First-principles data

Compound & Functional & Remark & Thermochemical threshold energy at 0 K [eV] \\
\hline
the gas-phase dissociative electron attachment e⁻ + CMe2 → CMe + CH3⁻ & CCSD(T)//ωB97X-D3(BJ) & not checked against measurements; a ground state's spin is unsure & 3.43 \\